CO2 on the 0.25 ML hcp-O (2×2) precovered Ru(0001) surface, coverage 0.99 per nm², intact by rev-vdW-DF2 => min. d(O–Ru), adsorbate O to surface Ru 2.45 Å